First-principles data

## monoclinic ordered Mg<sub>0.5</sub>Hg<sub>0.5</sub>O (#15)
GGA-PBEsol results
remark: without LO-TO splitting
highest Γ-point phonon frequency: 630 cm^-1

## tetragonal AlGa<sub>2</sub>InP<sub>4</sub> (#115), +0.5% biaxial strain in the (001) plane
GGA-PBEsol results
strain energy: 0.333 meV per atom
avg. in-plane stress (+ = tension): 0.597 GPa